Within r2SCAN, an In atom (bonded to 6 O; 2.31 Å from the defect) at an O vacancy (charge +2; the missing O was bonded to 1 In, 1 Ga and 2 Zn; nearest metals Zn at 2.1 Å, Zn at 2.2 Å, Ga at 2.2 Å, In at 2.3 Å and Ga at 2.9 Å) in InGaZnO4 (amorphous, quench rate = 3 K/ps) (remark: not checked against measurements; a learned potential made the glass; without the cell's charged background, about 0.2 eV higher per unit of positive charge; with the core hole its sign may differ) is found to have an initial-state In 1s core-level binding energy shift relative to the In average in the defect-free film of 0.00 eV and a ΔE_B(In 1s, initial state) with respect to the same site in the defect-free cell of -0.20 eV.

The point defect Br_O in alpha-quartz SiO2 (charge +1, atom: O with 2 Si at 1.58 to 1.65 Å, 3.2 Å from the defect) was studied in r2SCAN, where its QTAIM atomic charge of O in the ground state equals -1.60 e and its Δq_Bader(O) relative to the pristine bulk equals 0.02 e.